Computed values

Q: What does HSE06 hybrid DFT give for the (101) facet of Y3Ge2 (P4/mbm) (t_film = 7.3 Å) (remark: doubtful: it includes the strain energy of another functional's geometry)?
A: The surface energy is 1.4 J/m2.